formula & symmetry & system & functional & result \\
\hline
orthorhombic CsCuO & Pnma & temperature: 300 & r2SCAN+U & maximum directional κL at 300 K from the r2SCAN+U phonon Boltzmann transport equation 2.22 W/mK; average lattice thermal conductivity of the isotopically pure crystal at 300 K (BTE, r2SCAN+U) 1.36 W/mK; four-phonon scattering fraction for heat-carrying modes at 300 K from the Boltzmann transport equation with r2SCAN+U 15.7 %; Λ50 (r2SCAN+U phonon BTE, 300 K) 7.6 nm; BTE-calculated LTC along the a axis at 300 K using r2SCAN+U 0.91 W/mK; b-axis lattice thermal conductivity κl at T = 300 K from Boltzmann transport theory at the r²SCAN+U level 2.22 W/mK \\
CaPt3S4 & Pm-3n & - & r2SCAN+rVV10, with independent particles & optical constant k of the film at 248 nm 1.42; film refractive index at 248 nm 2.33 \\
tetragonal MgCdZn₂Te₄ & I4̄2m & - & r2SCAN with spin-orbit coupling & CBM k-linear spin-splitting strength (r2SCAN+SOC) 0.04 eV Å; Rashba-like share of the spin pattern at the bottom of the conduction band (r2SCAN meta-GGA) 0.00 %; valley splitting Δv of the valence band edge at the r²SCAN level 0.000 meV \\
TiWO5 & P4/nmm & - & HSE06 & static dielectric constant 18.6 \\